DFT results

crystal & space group & system & method & remark & result \\
\hline
BN & F-43m & O on N's site next to Si on B's site, charge +1, spin 1/2, about Cs symmetry, nucleus: N with 4 B at 1.51 to 1.57 Å, 1.51 Å from the atom with the most spin, mean of 2 alike & r²SCAN on HSE06 geometries & this charge is never the stable one & ¹⁴N nuclear quadrupole coupling constant 0.29 MHz; site spin magnetisation (Voronoi-cell integration) 0.031 electrons \\
diamond-cubic Ge & Fd-3m & Al on Ge's site next to N on Ge's site, at the measured lattice, charge -1, spin 1/2, about Cs symmetry, nucleus: N with 1 Al at 1.90 Å and 2 Ge at 1.94 to 1.95 Å, part of the defect, 2.87 Å from the atom with the most spin & DD-PBE0 on HSE06 geometries & this charge is never the stable one; the sign means little, as η is near 1 & ¹⁴N nuclear quadrupole coupling constant -2.43 MHz \\
AlN & - & $\mathrm{Mo_{Al}}$, charge 0, spin 1/2, about Cs symmetry, nucleus: N with 3 Al at 1.87 to 1.89 Å and 1 Mo at 1.98 Å, 1.98 Å from the atom with the most spin, mean of 2 alike & r²SCAN on HSE06 geometries & the ground state is unsure; the sign means little, as η is near 1 & ¹⁴N nuclear quadrupole coupling constant -0.47 MHz \\
ZrHfO$_{4}$ & Pc, #7 & $\mathrm{N_{O}}$-$\mathrm{La_{Hf}}$ pair, polar orthorhombic phase, Hf and Zr in alternate (001) planes, charge +1, spin 1/2, on the O site with 2 Hf and 2 Zr at a mean 2.19 Å, about C1 symmetry, nucleus: N with 1 O at 1.36 Å, 1 Hf at 2.15 Å, 1 Zr at 2.15 Å and 1 La at 2.64 Å, part of the defect and with the most spin & r²SCAN on HSE06 geometries & this charge is never the stable one & ¹⁴N nuclear quadrupole coupling constant -6.21 MHz; site spin magnetisation (Voronoi-cell integration) 0.651 electrons \\